Computed values

1. Al4CdO7 (C2/c, monoclinic): G0W0 with spin-orbit coupling computed band gap 6.13 eV
2. ZnS2O7 (P21/c, monoclinic): NEVPT2 Ni²⁺ ³A_2 → ³T_2 transition energy 0.85 eV, Ni²⁺ ³A_2 → ³T_1(F) transition energy 1.46 eV, Ni²⁺ ³A_2 → ³T_1(P) transition energy 3.14 eV
3. AgCl (F-43m), (210) surface: r2SCAN+rVV10 (remark: perhaps lowered by a distortion) surface energy γ 0.23 J m-2
4. Ir2OsTi2Ge2 (F-43m, cubic): r²SCAN K0 224 GPa
5. (100) Sn6Cu3Co8Zr7Sc3Li4Sb4 surface (Cm, monoclinic), spin polarisation off: r²SCAN (remark: may be polar) surface energy γ 1.47 J m-2
6. B4AsP3 (I-42m), (101) surface: r²SCAN (remark: may be polar) surface energy γ 2.19 J m-2
7. (010) Zn23N16 surface (P1, triclinic): r²SCAN surface energy γ 0.99 J m-2
8. LuKO2 (P63/mmc, hexagonal): HSE06 computed minimum direct band gap 5.51 eV